Calculated properties

formula & system & theory & remark & result \\
\hline
bare TiN(100) & dicarbonyl(methylcyclopentadienyl)(nitrosyl)molybdenum adsorbed on a full inhibitor layer of bis(dimethylamino)dimethylsilane (bound by SiMe2(NMe2)2 → SiC4H12N* + C2H6N*; 1.1 per nm²), 1.78 nm² cell & transition-state theory on r²SCAN+rVV10 & not checked against measurements; it binds more strongly between the inhibitors; with estimated vibrations & Ea(molecular desorption, 250 °C) in the Arrhenius rate law 1.47 eV; lg(A/s⁻¹) for desorption of the undissociated molecule, T = 250 °C 20.3; log10 k_des (k_des in s⁻¹) for desorption of the intact molecule at 150 °C 2.8; log10 k_des (k_des in s⁻¹) for desorption of the intact molecule at 250 °C 6.1; log10 k_des (k_des in s⁻¹) for desorption of the intact molecule at 350 °C 8.4 \\
clean tungsten (110) surface & (cyclopentadienyl)tris(dimethylamido)hafnium adsorbed on a full inhibitor layer of trimethoxy(phenyl)silane (bound by SiPh(OMe)3 → SiC9H13O3* + ½ H2; 1.3 per nm²), 1.48 nm² surface unit cell & transition-state theory on optB88-vdW//r²SCAN+rVV10 & not checked against measurements; with estimated vibrations & Ea(molecular desorption, 250 °C) in the Arrhenius rate law 1.30 eV; log10 k_des (k_des in s⁻¹) for desorption of the intact molecule at 150 °C 3.6; log10 k_des (k_des in s⁻¹) for desorption of the intact molecule at 250 °C 6.6; log10 k_des (k_des in s⁻¹) for desorption of the intact molecule at 350 °C 8.6 \\
amorphous Si3N4 with 4.3 NH2 and 4.3 NH per 100 Å² of surface & HfCl4 adsorbed on a full inhibitor layer of methanesulfonic acid (bound by MeSO3H + NH2* → CH3SO3* + NH3; 3.4 per nm²), 1.16 nm² surface unit cell & transition-state theory on ωB97M-V//r²SCAN+rVV10 & not checked against measurements; one patch of a glass that a learned potential made; the slab has a lower form; with estimated vibrations & Ea(molecular desorption, 250 °C) in the Arrhenius rate law 1.63 eV; log10 k_des (k_des in s⁻¹) for desorption of the intact molecule at 150 °C -1.7; log10 k_des (k_des in s⁻¹) for desorption of the intact molecule at 250 °C 2.0; log10 k_des (k_des in s⁻¹) for desorption of the intact molecule at 350 °C 4.5 \\
methylated amorphous SiO2 (a model of SiOCH), with 2.8 Si-CH3 and 1.4 OH per nm² & (1-ethyl-1,4-cyclohexadiene)(ethylbenzene)ruthenium adsorbed, 1.45 nm² cell & transition-state theory on HSE06-D3(BJ)//r²SCAN+rVV10 & not checked against measurements; one patch of a glass that a learned potential made; the slab may have a lower form & Ea(molecular desorption, 250 °C) in the Arrhenius rate law 0.88 eV; log10 k_des (k_des in s⁻¹) for desorption of the intact molecule at 150 °C 7.9; log10 k_des (k_des in s⁻¹) for desorption of the intact molecule at 250 °C 9.9; log10 k_des (k_des in s⁻¹) for desorption of the intact molecule at 350 °C 11.2; log10 k_des (k_des in s⁻¹) for desorption of the intact molecule at 450 °C 12.2 \\
amorphous HfO2 surface with an OH density of 6.7 nm⁻² & HfCl4 adsorbed on a full inhibitor layer of butylphosphonic acid (bound by BuPO3H2 + OH* → PC4H10O3* + H2O; 3.3 per nm²), 1.19 nm² surface unit cell & transition-state theory on ωB97M-V//r²SCAN+rVV10 & not checked against measurements; it binds more strongly between the inhibitors; one patch of a glass that a learned potential made; rates may be too high at low temperature; with estimated vibrations & Ea(molecular desorption, 250 °C) in the Arrhenius rate law 1.50 eV; log10 k_des (k_des in s⁻¹) for desorption of the intact molecule at 150 °C -0.5; log10 k_des (k_des in s⁻¹) for desorption of the intact molecule at 250 °C 3.0; log10 k_des (k_des in s⁻¹) for desorption of the intact molecule at 350 °C 5.3 \\
hydroxylated m-ZrO2(-111), bridging OH coverage 4.5 nm⁻² & MoCl5 adsorbed on a full inhibitor layer of bis(dimethylamino)dimethylsilane (bound by SiMe2(NMe2)2 + H* → SiC4H12N* + C2H7N; 2.3 per nm²), less one molecule per cell,, 1.33 nm² surface unit cell & transition-state theory on r²SCAN+rVV10 & not checked against measurements; with estimated vibrations & Ea(molecular desorption, 400 °C) in the Arrhenius rate law 3.46 eV; lg(A/s⁻¹) for desorption of the undissociated molecule, T = 400 °C 17.8; log10 k_des (k_des in s⁻¹) for desorption of the intact molecule at 250 °C -15.6; log10 k_des (k_des in s⁻¹) for desorption of the intact molecule at 400 °C -8.2; log10 k_des (k_des in s⁻¹) for desorption of the intact molecule at 550 °C -3.5 \\
clean ruthenium (0001) surface & isopropoxodimethylaluminium adsorbed on a full inhibitor layer of bis(dimethylamino)dimethylsilane (bound by SiMe2(NMe2)2 → SiC6H17N2* + ½ H2; 1.9 per nm²), less one molecule per cell,, 1.57 nm² surface unit cell & transition-state theory on r²SCAN+rVV10 & not checked against measurements; with estimated vibrations & Ea(molecular desorption, 250 °C) in the Arrhenius rate law 2.36 eV; lg(A/s⁻¹) for desorption of the undissociated molecule, T = 250 °C 19.6; log10 k_des (k_des in s⁻¹) for desorption of the intact molecule at 150 °C -8.5; log10 k_des (k_des in s⁻¹) for desorption of the intact molecule at 250 °C -3.1; log10 k_des (k_des in s⁻¹) for desorption of the intact molecule at 350 °C 0.5 \\
clean molybdenum (110) surface & tetrakis(ethylmethylamido)hafnium adsorbed, 1.12 nm² surface unit cell & transition-state theory on rev-vdW-DF2//r²SCAN+rVV10 & this method missed its lab check on desorption; crowded by its periodic images & Ea(molecular desorption, 250 °C) in the Arrhenius rate law 3.18 eV; log10 k_des (k_des in s⁻¹) for desorption of the intact molecule at 150 °C -14.9; log10 k_des (k_des in s⁻¹) for desorption of the intact molecule at 250 °C -7.6; log10 k_des (k_des in s⁻¹) for desorption of the intact molecule at 350 °C -2.7; log10 k_des (k_des in s⁻¹) for desorption of the intact molecule at 450 °C 0.8 \\
clean copper (111) surface & RuO4 adsorbed on a full inhibitor layer of hexafluoroacetylacetone (enol) (bound by Hhfac → C5HO2F6* + ½ H2; 2.7 per nm²), 1.48 nm² surface unit cell & transition-state theory on r²SCAN+rVV10 & not checked against measurements; the inhibitors move aside, over an unknown barrier; with estimated vibrations & Ea(molecular desorption, 250 °C) in the Arrhenius rate law 3.73 eV; lg(A/s⁻¹) for desorption of the undissociated molecule, T = 250 °C 17.0; log10 k_des (k_des in s⁻¹) for desorption of the intact molecule at 150 °C -27.4; log10 k_des (k_des in s⁻¹) for desorption of the intact molecule at 250 °C -18.9; log10 k_des (k_des in s⁻¹) for desorption of the intact molecule at 350 °C -13.2 \\
amorphous TiO2 surface with an OH density of 4.1 nm⁻² & HfCl4 adsorbed on a full inhibitor layer of pyridine (bound by pyridine + H* → C5H6N*; 1.4 per nm²), less one molecule per cell,, 1.46 nm² surface unit cell & transition-state theory on ωB97M-V//r²SCAN+rVV10 & not checked against measurements; one patch of a glass that a learned potential made; with estimated vibrations & Ea(molecular desorption, 250 °C) in the Arrhenius rate law 2.53 eV; log10 k_des (k_des in s⁻¹) for desorption of the intact molecule at 150 °C -12.0; log10 k_des (k_des in s⁻¹) for desorption of the intact molecule at 250 °C -6.2; log10 k_des (k_des in s⁻¹) for desorption of the intact molecule at 350 °C -2.3 \\